{"formula": "gas-phase exchange BH(CH3)2 + BH3 = 2 BH2CH3", "xc": "collision-limit rate theory on PW6B95-D3(BJ)//ωB97X-D3(BJ)", "remark": "not checked against measurements; no saddle was found, and the real rate may be far lower; the pair may be trapped as a complex", "log10 k∞ at 100 °C (upper limit, k∞ in cm³ molecule⁻¹ s⁻¹)": -9.2, "log10 k∞ at 200 °C (upper limit, k∞ in cm³ molecule⁻¹ s⁻¹)": -9.2, "log10 k∞ at 300 °C (upper limit, k∞ in cm³ molecule⁻¹ s⁻¹)": -9.1, "log10 k∞ at 400 °C (upper limit, k∞ in cm³ molecule⁻¹ s⁻¹)": -9.1}
{"formula": "gas-phase ligand exchange between ScHBr2 and AlH3 to form ScH2Br and AlH2Br", "xc": "collision-limit rate theory on ωB97M-V//ωB97X-D3(BJ)", "remark": "not checked against measurements; no saddle was found, and the real rate may be far lower; the pair may be trapped as a complex", "log10 k∞ at 100 °C (upper limit, k∞ in cm³ molecule⁻¹ s⁻¹)": -17.4, "log10 k∞ at 200 °C (upper limit, k∞ in cm³ molecule⁻¹ s⁻¹)": -15.5, "log10 k∞ at 300 °C (upper limit, k∞ in cm³ molecule⁻¹ s⁻¹)": -14.2, "log10 k∞ at 400 °C (upper limit, k∞ in cm³ molecule⁻¹ s⁻¹)": -13.3}
{"formula": "gas-phase ligand exchange between CoCl2 and Al(C2H5)3 to form Co(C2H5)Cl and Al(C2H5)2Cl", "xc": "collision-limit rate theory on PW6B95-D3(BJ)//ωB97X-D3(BJ)", "remark": "not checked against measurements; no saddle was found, and the real rate may be far lower; one step's saddle wasn't found in DFT; the pair may be trapped as a complex", "log10 k∞ at 100 °C (upper limit, k∞ in cm³ molecule⁻¹ s⁻¹)": -9.5, "log10 k∞ at 200 °C (upper limit, k∞ in cm³ molecule⁻¹ s⁻¹)": -9.5, "log10 k∞ at 300 °C (upper limit, k∞ in cm³ molecule⁻¹ s⁻¹)": -9.5, "log10 k∞ at 400 °C (upper limit, k∞ in cm³ molecule⁻¹ s⁻¹)": -9.4}
{"formula": "abstraction reaction AlH(CH3)2 + Br → Al(CH3)2 + HBr in the gas phase", "xc": "collision-limit rate theory on r2SCAN-D4//ωB97X-D3(BJ)", "remark": "no saddle was found, and the real rate may be far lower; the pair may be trapped as a complex", "log10 k∞ at 100 °C (upper limit, k∞ in cm³ molecule⁻¹ s⁻¹)": -9.4, "log10 k∞ at 200 °C (upper limit, k∞ in cm³ molecule⁻¹ s⁻¹)": -9.4, "log10 k∞ at 300 °C (upper limit, k∞ in cm³ molecule⁻¹ s⁻¹)": -9.3, "log10 k∞ at 400 °C (upper limit, k∞ in cm³ molecule⁻¹ s⁻¹)": -9.3}
{"formula": "gas-phase reaction TiHF3 + H2 → TiH2F2 + HF", "xc": "collision-limit rate theory on PBE0-D3(BJ)//ωB97X-D3(BJ)", "remark": "the same calculation in ωB97M-V missed its lab check on rates; no saddle was found, and the real rate may be far lower", "log10 k∞ at 100 °C (upper limit, k∞ in cm³ molecule⁻¹ s⁻¹)": -36.4, "log10 k∞ at 200 °C (upper limit, k∞ in cm³ molecule⁻¹ s⁻¹)": -30.3, "log10 k∞ at 300 °C (upper limit, k∞ in cm³ molecule⁻¹ s⁻¹)": -26.4, "log10 k∞ at 400 °C (upper limit, k∞ in cm³ molecule⁻¹ s⁻¹)": -23.6}
{"formula": "the gas-phase ligand exchange ZrH3Cl + BH3 → ZrH4 + BH2Cl", "xc": "collision-limit rate theory on PBE0-D3(BJ)//ωB97X-D3(BJ)", "remark": "not checked against measurements; no saddle was found, and the real rate may be far lower; the pair may be trapped as a complex", "log10 k∞ at 100 °C (upper limit, k∞ in cm³ molecule⁻¹ s⁻¹)": -26.6, "log10 k∞ at 200 °C (upper limit, k∞ in cm³ molecule⁻¹ s⁻¹)": -22.9, "log10 k∞ at 300 °C (upper limit, k∞ in cm³ molecule⁻¹ s⁻¹)": -20.5, "log10 k∞ at 400 °C (upper limit, k∞ in cm³ molecule⁻¹ s⁻¹)": -18.8}
{"formula": "gas-phase reaction In(CH3O)2F + CH3OH → In(CH3O)3 + HF", "xc": "collision-limit rate theory on CCSD(T)//ωB97X-D3(BJ)", "remark": "the same calculation in ωB97M-V missed its lab check on rates; no saddle was found, and the real rate may be far lower", "log10 k∞ at 100 °C (upper limit, k∞ in cm³ molecule⁻¹ s⁻¹)": -14.5, "log10 k∞ at 200 °C (upper limit, k∞ in cm³ molecule⁻¹ s⁻¹)": -13.7, "log10 k∞ at 300 °C (upper limit, k∞ in cm³ molecule⁻¹ s⁻¹)": -13.1, "log10 k∞ at 400 °C (upper limit, k∞ in cm³ molecule⁻¹ s⁻¹)": -12.7}
{"formula": "the gas-phase oxidative addition Rh(EtCp)(CO) + GeH4 → RhH(EtCp)(GeH3)(CO)", "xc": "collision theory for hard spheres 5 Å across", "remark": "not checked against measurements; no saddle was found, and the real rate may be far lower; may be far slower at low pressure", "log10 k∞ at 100 °C (upper limit, k∞ in cm³ molecule⁻¹ s⁻¹)": -9.5, "log10 k∞ at 200 °C (upper limit, k∞ in cm³ molecule⁻¹ s⁻¹)": -9.5, "log10 k∞ at 300 °C (upper limit, k∞ in cm³ molecule⁻¹ s⁻¹)": -9.4, "log10 k∞ at 400 °C (upper limit, k∞ in cm³ molecule⁻¹ s⁻¹)": -9.4}
{"formula": "gas-phase ligand exchange between In(C2H5)2Cl and Zn(C2H5)2 to form In(C2H5)3 and Zn(C2H5)Cl", "xc": "collision-limit rate theory on PW6B95-D3(BJ)//ωB97X-D3(BJ)", "remark": "not checked against measurements; no saddle was found, and the real rate may be far lower", "log10 k∞ at 100 °C (upper limit, k∞ in cm³ molecule⁻¹ s⁻¹)": -11.5, "log10 k∞ at 200 °C (upper limit, k∞ in cm³ molecule⁻¹ s⁻¹)": -11.3, "log10 k∞ at 300 °C (upper limit, k∞ in cm³ molecule⁻¹ s⁻¹)": -11.1, "log10 k∞ at 400 °C (upper limit, k∞ in cm³ molecule⁻¹ s⁻¹)": -11.0}
{"formula": "gas-phase reaction AlCl3 + CH3CH2OH → Al(CH3CH2O)Cl2 + HCl", "xc": "collision-limit rate theory on PBE0-D3(BJ)//ωB97X-D3(BJ)", "remark": "the same calculation in ωB97M-V missed its lab check on rates; no saddle was found, and the real rate may be far lower; the pair may be trapped as a complex", "log10 k∞ at 100 °C (upper limit, k∞ in cm³ molecule⁻¹ s⁻¹)": -12.2, "log10 k∞ at 200 °C (upper limit, k∞ in cm³ molecule⁻¹ s⁻¹)": -11.8, "log10 k∞ at 300 °C (upper limit, k∞ in cm³ molecule⁻¹ s⁻¹)": -11.4, "log10 k∞ at 400 °C (upper limit, k∞ in cm³ molecule⁻¹ s⁻¹)": -11.2}